DFT results

MoBr₄* → MoBr₃* + Br* over Si-terminated tetragonal MoSi₂(112) in the presence of 4.0 N(CH₃)₂ per nm² (in-plane cell area 1.24 nm²) was studied in harmonic transition-state theory on optB88-vdW//rev-vdW-DF2 (remark: the same calculation in rev-vdW-DF2 missed its lab check on clean surfaces' barriers; the surface itself rearranges; the layer rearranges into a higher form than its reference, and a lower one may exist; the path may rise further; only an estimate, as no saddle converged; may be too fast, as any rise to the separated fragments isn't counted), where its log10 of the reaction probability per collision from the gas (300 °C, if the layer doesn't block it) equals -11.9.
Within ωB97M-V//r²SCAN+rVV10, the reaction Pb* + F* + Zn(C2H5)2(g) → Pb(C2H5)* + ZnF(C2H5)(g) at a top Pb atom (originally bonded to 7 F) on β-PbF₂(111) slab (surface area of 1.35 nm² per cell) (remark: not checked against measurements; may include a rearrangement of the surface) is found to have a reaction energy of the ligand's uptake of 0.99 eV.
CaTiO₃ (perovskite, 8 f.u. cell, 6 Nd in place of Ca, 6 Al in place of Ti) (single SQS, unstressed, space group Pm) was studied in GGA-PBEsol (remark: not checked against measurements; 4f levels left out), where its calculated band gap equals 2.93 eV.
Tc substituting for Zr in monoclinic O₂Zr (charge 0, spin 3/2, about C1 symmetry, nucleus: O with 1 Tc at 2.12 Å and 3 Zr at 2.16 to 2.29 Å, 2.12 Å from the atom with the most spin) was studied in PBEsol on HSE06 geometries, where its isotropic ¹⁷O hyperfine coupling a equals -2.74 MHz, its axial ¹⁷O hyperfine coupling b (A∥ = a + 2b) equals 1.89 MHz, its quadrupole coupling eQVzz/h of ¹⁷O equals -1.85 MHz and its net spin on the atom (in its Voronoi cell) equals 0.071 electrons.
The reaction Se-Se + HCl → Se-Cl + H-Se of one molecule with one Se-Se bond in vitreous As₂Se₃ (at one 2.35 Å bond picked for a low transition state and for a low product, with the attacked Se bonded to 1 Se and 1 As, and the leaving Se to 1 Se and 1 As at an angle of 92° to the bond) was studied in r²SCAN+rVV10 (remark: this method missed its lab check on reaction energies; a learned potential made the glass), where its reaction energy (from the free gas and the empty glass, negative if favourable) equals 0.26 eV.
CdI₂-type bilayer PbBr₂, parallel layers, stacking AbC BcA (site order: bottom to top, uppercase = anion) was studied in optB86b-vdW (remark: not checked against measurements; sensitive to the choice of valence shells), where its energy relative to AbC AbC stacking equals 1.53 meV per unit cell and its interlayer spacing between the facing atomic planes equals 2.983 Å.
Ti_5 on fully CH₃-terminated Si(111) (one CH₃ on each top Si atom) (most stable configuration found, no reaction with the surface) was studied in GGA-PBEsol (remark: the same calculation in r2SCAN+rVV10 missed its lab check; may include a change of the surface itself; includes a change of depth between the clusters; rests on an intact structure that is metastable against reacting with the surface), where its energy to split into adsorbed clusters of 3 and 2 atoms equals 2.79 eV.
Within LAK on r²SCAN geometries, an O atom (bonded to 4 In; 2.70 Å from the defect) at an O vacancy holding two H (charge +2; as one H on metal and a hydroxyl; the missing O was bonded to 1 In, 2 Ga and 1 Zn; nearest metals Ga at 1.7 Å, Zn at 2.0 Å, In at 2.2 Å, Ga at 2.9 Å and In at 3.8 Å) in amorphous In-Ga-Zn oxide (In:Ga:Zn = 2:1:1) (remark: such values missed their lab check; a learned potential made the glass) is found to have a quadrupole coupling C_Q of ¹⁷O of -1.33 MHz.
Within DD-RSH-CAM, Pt substituting for Zn in ordered Mg₀.₅Zn₀.₅Se (space group P4̄m2) (chemically ordered alloy) is found to have a lowest stable charge of -2 e.
an interstitial W solute atom in hydrogen-containing amorphous silicon nitride (SiN:H, 20% H) (q = 0, ensemble mean over amorphous models, lowest-energy site in each) was studied in r²SCAN (remark: this method missed its lab check; the glass is a bond-switching model), where its distance from W to its nearest atom equals 1.73 Å.
Within r²SCAN, Bi substituting for Al in rhombohedral AlLaO₃ (space group R3̄c) is found to have a Bader charge of the Bi atom (defect charge +2) of 2.72 e and a Bader charge of the Bi atom (defect charge 0) of 1.94 e.
1.4×10²¹ cm⁻³ Be-doped GaAlAs₂ (P-4m2 host, Ga-site dopant fraction 12.5%) (ordered-alloy model without spin-orbit coupling, periodic arrangement of neutral dopant atoms, undoped bulk r2SCAN cell dimensions) was studied in r²SCAN (remark: not checked against measurements), where its dopant scattering potential for holes (rms matrix element times cell volume, between states 0.78 Å⁻¹ apart and 0.23 eV from the band edge) equals 19 eV Å³.
Within r²SCAN+rVV10//rev-vdW-DF2, the reaction HCOOH* → HCO* + OH* on Ir(211) precovered with 1.6 (Cp) per nm² (1.82 nm² cell) (remark: the same calculation in rev-vdW-DF2 missed its lab check on clean surfaces' barriers; the clean surface's cell may differ in width) is found to have an energy of the transition state less that on the clean surface, both relative to the gas of 0.00 eV.
Within r²SCAN+rVV10, interstitial N at the coincidence interface of B20 CoSi(001) with two sheets of graphene (one solute atom in 0.77 nm², cells matched 4:15 at the surfaces, in-plane twist 15°, graphene strains 0.8% and -3%) (remark: the same calculation in r2SCAN missed its lab check; an idealized interface, with no sites tried inside the graphene; r2SCAN probably overstates its magnetism; may not be fully relaxed; the host has moments that may be an artifact; the interface was relaxed in a higher electronic state) is found to have a Rice-Wang change in the work of separation per solute atom (negative if embrittling) (solute on the CoSi fracture surface) of -0.12 eV and a change in the work of separation per area (solute on the CoSi fracture surface) of -0.03 J/m².
Within rev-vdW-DF2 on r²SCAN+rVV10 geometries, free-standing defect-free H-phase WSe₂ monolayer with one Ti adatom, at 4% biaxial tensile strain (remark: not checked against measurements; may not be converged; a trap on the path costs more to leave; assumes that the spin changes freely; this method shows no barrier at that structure) is found to have a barrier to pass through the sheet from where it lands of -0.16 eV.
the Mg_4 cluster on α-cristobalite SiO₂(101) (2.4 OSiMe3/nm², 2.4 OH/nm²) (most stable configuration found, no reaction with the surface) was studied in rev-vdW-DF2 (remark: the same calculation in r2SCAN+rVV10 missed its lab check; an atom lies within the surface; may include a change of the surface itself; includes the cost of raising sunken adatoms to the surface; includes a change of depth between the clusters), where its energy to detach one atom as an isolated adatom equals 0.38 eV.